Calculated properties

At the MACE-MPA-0+D3(BJ) (machine-learned potential) level, ordered ScTa0.5Nb0.5O4 (space group No. 82) (under biaxial strain of -3% in the (001) plane) shows a cell volume per atom of 10.6 Å^3/atom.
According to PET-OMAD-S (machine-learned potential), Zr4AlN3 (space group P63/mmc) (at 7.5 GPa) has a cell volume per atom of 13.4 Å^3/atom.